r²SCAN+rVV10 predicts that the reaction O-H* + IMe → O* and (IMe·H)* (IMe = 1,3-dimethylimidazol-2-ylidene) on methylated amorphous SiO2 (a model of SiOCH), with 2.8 Si-CH3 and 1.4 OH per nm² (1.45 nm² cell) (remark: one patch of a glass that a learned potential made; the slab may have a lower form) has a final-state (FS) bond length of the new H–C bond of 1.12 Å.
scalar-relativistic LDA predicts that an isolated neutral B–Pd atom pair (lowest electronic state found, relative to the separate atoms) (remark: not checked against measurements) has a potential energy of interaction with the atoms 0.4 Å apart of 897.6 eV, a potential energy of interaction with the atoms 0.45 Å apart of 649.5 eV, a potential energy of interaction with the atoms 0.5 Å apart of 482.3 eV, a potential energy of interaction with the atoms 0.6 Å apart of 278.4 eV, a potential energy of interaction with the atoms 0.7 Å apart of 161.1 eV and a potential energy of interaction with the atoms 0.8 Å apart of 90.10 eV.
PBEsol (partly with r²SCAN force constants) + T-matrix and Boltzmann transport gives boron replacing silicon (B_Si) in zinc-blende Ge₀.₅Si₀.₅ (ordered model, charge -1, no free-carrier scattering, 1e20 defects/cm³) (remark: the same calculation in r2SCAN missed its lab check on dopants that give free carriers; the real, disordered material conducts heat much less well) a mode-averaged phonon-defect scattering rate at 0.5 THz with only the interatomic force constants (IFCs) perturbed of 0.00076 ns⁻¹, a mode-averaged phonon-defect scattering rate at 1 THz with only the interatomic force constants (IFCs) perturbed of 0.017 ns⁻¹, a mode-averaged phonon-defect scattering rate at 1.5 THz with only the interatomic force constants (IFCs) perturbed of 0.13 ns⁻¹, a mode-averaged phonon-defect scattering rate at 2 THz with only the interatomic force constants (IFCs) perturbed of 1.2 ns⁻¹, a mode-averaged phonon-defect scattering rate at 3 THz with only the interatomic force constants (IFCs) perturbed of 32 ns⁻¹ and a mode-averaged phonon-defect scattering rate at 4 THz with only the interatomic force constants (IFCs) perturbed of 46 ns⁻¹.
PBEsol ΔSCF on r²SCAN+rVV10 geometries gives an O atom (bonded to H and C, and to Al of the surface) of intact adsorbed iPrOH on a-Al₂O₃ with F coverage of 7.2 nm⁻² (coverage 0.90 per nm²) (remark: its lab check passed, but had no case like this; one small patch, and a learned potential made the glass; the surface is metastable, as it has a lower form) an O 1s binding energy (referenced to the vacuum level of the adsorbate-free surface, calibrated to one measured line) of 540.75 eV and an oxygen 1s core-electron binding energy shift (ΔCEBE) from the same level in the substrate of 3.01 eV.
LAK on r²SCAN geometries gives an O atom (bonded to 1 In, 1 Ga and 2 Zn; 2.55 Å from the defect) at an O vacancy holding one H (charge +1; as H on metal; the missing O was bonded to 3 In and 1 Ga; nearest metals Ga at 1.8 Å, In at 2.2 Å, In at 2.3 Å, In at 2.3 Å and In at 3.4 Å) in amorphous In-Ga-Zn oxide (In:Ga:Zn = 5:1:3) (remark: such values missed their lab check; a learned potential made the glass) a ¹⁷O quadrupolar coupling constant C_Q of 2.58 MHz.
r²SCAN-D4//ωB97X-D3(BJ) gives gaseous TiCp(OH) (name: (cyclopentadienyl)(hydroxo)titanium) (remark: the singlet is spin-contaminated, so the true gap is probably about twice this) a singlet–triplet electronic energy gap (E_S − E_T) of 0.34 eV.
HISS gives N substituting for the Si atom at a dangling-bond site (three Si back bonds) near the Al₂O₃/Si(001) interface (0.9 Å into the Si from interface 1, the upper (001) face of Si against Al2O3) (remark: one site in one model; not checked against measurements) a passivation reaction energy (negative if exothermic) exchanging atoms with N2 molecules and Si (Fermi level at mid-gap of Si) of -1.39 eV.
HSE06 ΔSCF on r²SCAN geometries predicts that N on O's site next to a vacancy of O in cubic Y2O3 [Ia-3] (charge +1, atom: N with 4 Y at 2.17 to 2.47 Å, part of the defect) (remark: such values missed their lab check) has a N 1s core-level binding energy shift relative to substitutional N on the O site in charge state -1 of 0.89 eV.